r2SCAN meta-GGA run on Hf2Nb2CN2 in Imm2, (100) surface, 11.0 Å film finished: electron work function = 3.0 eV
HSE06 hybrid DFT run on Ga1 In3 Te4 in R-3m, No. 166, (11-20) surface plane, 10.7 Å film finished: electron work function = 4.4 eV
HSE06 hybrid DFT run on Ag1 Au1 Sc1 Y1 in F-43m, No. 216, (110) surface plane, 7.4 Å film finished: electron work function = 3.4 eV
HSEsol run on Mn3 Rh1, (111) slab, about 8 Å thick, with Fe for the outermost Mn (remark: doubtful: the cells may be in different spin or electronic states, so their differences needn't come from the stated change) finished: electron work function = 4.6 eV
DFT-LDA run on As3 Ca4 La2 O2 in I4/mmm, No. 139, (101) surface plane, 8.9 Å film finished: electron work function = 2.3 eV
r2SCAN+rVV10 run on Mo3 V5 in P4/mmm, No. 123, (110) surface plane, 6.4 Å film finished: electron work function = 4.9 eV
optB86b-vdW run on LaYInGa in F-43m, (110) surface, 10.5 Å film finished: electron work function = 3.4 eV
HSEsol+SOC run on Au2 Cu3, (001) slab, about 15 Å thick, with Pd for the outermost Au finished: electron work function = 4.6 eV